First-principles data

| Formula | Case | Functional | Remark | n-SBH shift relative to the undoped interface [eV] |
|---|---|---|---|---|
| P_(Ge,Si) at the PtSi(110)/Si0.5Ge0.5(111) interface | 1.25 × 10¹⁴ atoms per square centimeter | DFT (r2SCAN) | the Fermi level reaches a band edge; a lone dopant may differ; an idealized interface; this method failed its lab check | -0.01 |
| Si in place of Ge at the interface of NiGe(010) on Ge(001) | 0.78×10¹⁴ per cm² | DFT (r2SCAN) | the Fermi level reaches a band edge; an idealized interface; this method failed its lab check | 0.00 |